LDA predicts that a cell of 16 MgO formula units in the NaCl structure with 2 Be substituting for Mg (one quasi-random cell, (111) film at +1% biaxial strain, space group P1, pseudocubic axes a ≤ b ≤ c, single domain at 0 K and fixed strain) (remark: not checked against measurements; r2SCAN+rVV10 misses the rise in permittivity seen in real (Be,Mg)O films) has a large-signal ε_r (E ⊥ film plane, ±1 MV/cm) of 9.80, an induced polarization along the film normal at E = 1 MV/cm of 0.78 μC/cm² and an out-of-plane energy storage density at 1 MV/cm of 0.39 J/cm³. LDA gives Zr-doped anatase TiO2 (1 Zr replacing Ti per 8 f.u.) ((001) film at -2% biaxial strain, space group P2, the ideal anatase cell's axes a ≤ b, single domain at 0 K and fixed strain) (remark: the same calculation in r2SCAN+rVV10 missed its lab check; its symmetry isn't settled) a large-signal ε_r (E ⊥ film plane, ±1 MV/cm) of 24.7, an induced polarization along the film normal at E = 1 MV/cm of 2.10 μC/cm² and an out-of-plane energy storage density at 1 MV/cm of 1.05 J/cm³.